DFT-r2SCAN run on Ti2TaW2Mo4 [C2/m] finished: volume = 16.0 Å³/atom